Simulation summary

| formula | symmetry | case | theory | remark | result |
|---|---|---|---|---|---|
| IGZO | No. 10 | Nb_Ga, Ga and Zn ordered in rows, charge +2, atom: Ga with 4 O at 1.85 to 1.90 Å, 3.3 Å from the defect | PBEsol ΔSCF on r²SCAN geometries | such values missed their lab check, which had only other elements | Ga 2p core-level shift relative to the perfect crystal 0.85 eV |
| amorphous In-Ga oxide (In:Ga = 3:1) | - | metal with a share of the trapped electrons at an O vacancy holding one H (charge -1; with two electrons trapped on metals) | HSE06 ΔSCF on r²SCAN geometries | not checked against measurements; a learned potential made the glass; without the cell's charged background, about 0.2 eV higher per unit of positive charge; most sites may ionize in a larger cell; most sites are probably less stable than at charge +1 | site-averaged Ga 2p CLS (6 Ga sites, site BE minus mean Ga BE in the defect-free film) -0.49 eV; minimum Ga 2p core-level binding-energy shift over 6 Ga sites (relative to the Ga mean in the defect-free film) -0.81 eV; XPS binding-energy shift of Ga 2p from the gallium average in the defect-free film (highest value among 6 sites where the probed atom is Ga) -0.12 eV |
| am-Ga2O3 | - | Ga atom (with a share of the trapped electrons; neighbours O at 1.88, 1.94 and 1.95 Å; nearest metal Ga at 2.43 Å; 3.97 Å from the defect) at interstitial H (charge -1; as a hydroxyl; nearest metals Ga at 2.4 Å, Ga at 2.4 Å, Ga at 2.5 Å, Ga at 2.8 Å and Ga at 3.2 Å) | HSE06 ΔSCF on r²SCAN geometries | not checked against measurements; a learned potential made the glass; metals trap two of the electrons, and in HSE06 such forms are almost never as stable as charge +1; includes a lasting rearrangement of the glass; without the cell's charged background, about 0.2 eV higher per unit of positive charge | Ga 2p chemical shift in binding energy, referenced to the average of all Ga sites in the defect-free film -0.92 eV |
| non-crystalline In–Ga–Zn oxide with [In]:[Ga]:[Zn] = 1:4:1 | - | metal with a share of the trapped electrons at an O vacancy (charge 0) | LAK ΔSCF on r²SCAN geometries | not checked against measurements; a learned potential made the glass; some sites include a lasting rearrangement of the glass | site-averaged Ga 2p CLS (13 Ga sites, site BE minus mean Ga BE in the defect-free film) -0.29 eV; minimum Ga 2p core-level binding-energy shift over 13 Ga sites (relative to the Ga mean in the defect-free film) -0.98 eV; XPS binding-energy shift of Ga 2p from the gallium average in the defect-free film (highest value among 13 sites where the probed atom is Ga) 0.11 eV; site-to-site variation (1σ) in the Ga 2p core-level shift across the 13 sites where the atom in question is Ga 0.27 eV; Ga 2p BE shift vs. the defect-free film's Ga mean (average of the 9 sites with 3 O as bonded neighbors) -0.28 eV; Ga 2p BE shift vs. the defect-free film's Ga mean (average of the 4 sites with 4 O as bonded neighbors) -0.30 eV |
| non-crystalline In–Ga–Zn oxide with [In]:[Ga]:[Zn] = 1:3:6 | - | nearest metal to an H on metal at an O vacancy holding two H (charge 0) | HSE06 ΔSCF on r²SCAN geometries | not checked against measurements; a learned potential made the glass; some sites include a lasting rearrangement of the glass | site-averaged Ga 2p CLS (4 Ga sites, site BE minus mean Ga BE in the defect-free film) 0.10 eV; minimum Ga 2p core-level binding-energy shift over 4 Ga sites (relative to the Ga mean in the defect-free film) -0.29 eV; XPS binding-energy shift of Ga 2p from the gallium average in the defect-free film (highest value among 4 sites where the probed atom is Ga) 0.52 eV; site-to-site variation (1σ) in the Ga 2p core-level shift across the 4 sites where the atom in question is Ga 0.33 eV |
| commensurately strained In0.5Ga0.5As on (001) InP | - | Ga atom (bonded to 4 As at 2.49 Å; 8.1 Å into the In0.5Ga0.5As from the interface) in a stack | HSE06 ΔSCF | atoms' shifts narrowly missed their lab check; one small model of the interface; the alloy is an ordered stand-in | gallium 2p binding energy minus its average over the interior of the In0.5Ga0.5As 0.00 eV |
| wurtzite gallium nitride | - | v_Ga-F_N pair, charge -1, atom: Ga with 3 N at 1.89 to 1.91 Å and 1 F at 2.06 Å, 2.1 Å from the defect | HSE06 ΔSCF on r²SCAN geometries | such values missed their lab check, which had only other elements | Ga 2p core-level shift relative to the perfect crystal 0.65 eV |
| non-crystalline In–Ga–Zn oxide with [In]:[Ga]:[Zn] = 1:3:2 | - | nearest metal to an H on metal at an O vacancy holding two H (charge 0) | LAK ΔSCF on r²SCAN geometries | not checked against measurements; a learned potential made the glass; some sites aren't minima in HSE06; some sites include a lasting rearrangement of the glass | site-averaged Ga 2p CLS (8 Ga sites, site BE minus mean Ga BE in the defect-free film) 0.08 eV; minimum Ga 2p core-level binding-energy shift over 8 Ga sites (relative to the Ga mean in the defect-free film) -0.36 eV; XPS binding-energy shift of Ga 2p from the gallium average in the defect-free film (highest value among 8 sites where the probed atom is Ga) 0.57 eV; site-to-site variation (1σ) in the Ga 2p core-level shift across the 8 sites where the atom in question is Ga 0.34 eV |
| zinc-blende gallium phosphide | No. 216 | Cl_P, charge +2, atom: Ga with 3 P at 2.31 Å and 1 Cl at 2.68 Å, 2.7 Å from the defect | HSE06 ΔSCF on r²SCAN geometries | such values missed their lab check, which had only other elements | Ga 2p core-level shift relative to the perfect crystal 1.22 eV |
| amorphous Ga-Zn oxide (Ga:Zn = 2:1) | - | metal with a share of the trapped electrons at an O vacancy holding one H (charge -1; with two electrons trapped on metals) | HSE06 ΔSCF on r²SCAN geometries | not checked against measurements; a learned potential made the glass; without the cell's charged background, about 0.2 eV higher per unit of positive charge; some sites include a lasting rearrangement of the glass; most sites are probably less stable than at charge +1 | site-averaged Ga 2p CLS (11 Ga sites, site BE minus mean Ga BE in the defect-free film) -0.51 eV; minimum Ga 2p core-level binding-energy shift over 11 Ga sites (relative to the Ga mean in the defect-free film) -0.92 eV; XPS binding-energy shift of Ga 2p from the gallium average in the defect-free film (highest value among 11 sites where the probed atom is Ga) -0.20 eV |
| amorphous Al2O3 on an amorphous In3GaZn2O8 substrate | - | Ga atom (bonded to 4 O at 1.79 to 1.89 Å; 2.5 Å from the defect's centre; 0.7 Å into the amorphous In3GaZn2O8 from the interface) at an O vacancy with added H (charge +3; 2.2 Å into the amorphous In3GaZn2O8 from the interface) in a stack | PBEsol ΔSCF on HSE06 geometries | atoms' shifts narrowly missed their lab check; one small model of the interface; includes a wider rearrangement of the stack; atoms move off their sites; the passivant doesn't stay bonded at the defect | Ga 2p core-level shift relative to the same atom in the defect-free structure 0.67 eV; Ga 2p chemical shift due to initial-state effects, relative to the same atom in the defect-free system 0.75 eV; contribution of final-state screening to the gallium 2p XPS shift compared with the same atom without the defect -0.08 eV |
| amorphous indium gallium oxide with an atomic In:Ga ratio of 1:2 | - | Ga atom (neighbours O at 1.83, 1.87 and 1.88 Å; H at 1.59 Å; nearest metal In at 2.87 Å; 1.59 Å from the defect) at an O vacancy holding one H (charge +1; as H on metal; the missing O was bonded to 1 In and 2 Ga; nearest metals Ga at 1.9 Å, Ga at 2.0 Å, In at 2.3 Å, In at 3.3 Å and Ga at 3.5 Å) | LAK ΔSCF on r²SCAN geometries | not checked against measurements; a learned potential made the glass; without the cell's charged background, about 0.2 eV higher per unit of positive charge | Ga 2p chemical shift in binding energy, referenced to the average of all Ga sites in the defect-free film 0.01 eV |
| pseudomorphic In0.5Ga0.5P on GaAs(001) | - | Ga atom (bonded to 2 P at 2.39 Å and 2 As at 2.45 Å; 0.7 Å into the GaAs from the interface) in a stack | r²SCAN ΔSCF on HSE06 geometries | atoms' shifts narrowly missed their lab check; one small model of the interface; the alloy is an ordered stand-in | gallium 2p binding energy minus its average over the interior of the GaAs 0.07 eV |
| amorphous indium gallium oxide with an atomic In:Ga ratio of 1:1 | - | Ga atom (with a share of the trapped electrons; neighbours O at 1.86, 1.88 and 2.01 Å; nearest metal In at 2.70 Å; 1.6 Å from the defect) at an O vacancy (charge 0; the missing O was bonded to 1 In and 2 Ga; nearest metals Ga at 1.6 Å, In at 1.6 Å, Ga at 2.7 Å, Ga at 3.0 Å and In at 3.2 Å) | LAK ΔSCF on r²SCAN geometries | not checked against measurements; a learned potential made the glass | Ga 2p chemical shift in binding energy, referenced to the average of all Ga sites in the defect-free film -1.10 eV |
| non-crystalline In–Ga–Zn oxide with [In]:[Ga]:[Zn] = 1:1:4 | - | Ga atom (neighbours O at 1.80, 1.82, 1.85 and 1.94 Å; nearest metal Zn at 2.67 Å; 3.08 Å from the defect) at an O vacancy (charge +2; the missing O was bonded to 2 Ga and 1 Zn; nearest metals Zn at 2.6 Å, Ga at 3.0 Å, Zn at 3.1 Å, Ga at 3.1 Å and In at 3.1 Å) | LAK ΔSCF on r²SCAN geometries | not checked against measurements; a learned potential made the glass; includes a lasting rearrangement of the glass; without the cell's charged background, about 0.2 eV higher per unit of positive charge | Ga 2p chemical shift in binding energy, referenced to the average of all Ga sites in the defect-free film 0.14 eV |
| amorphous Al2O3 on β-Ga2O3(-201) | - | Ga atom (bonded to 3 O at 1.78 to 1.81 Å and 1 F at 1.95 Å; bonded to the added F; 0.5 Å into the β-Ga2O3 from the interface) at an O vacancy with added F (charge +1; 1.1 Å into the β-Ga2O3 from the interface) in a stack | HSE06 ΔSCF | atoms' shifts narrowly missed their lab check; one small model of the interface; the glass has partly ordered | Ga 2p core-level shift relative to the same atom in the defect-free structure 1.09 eV |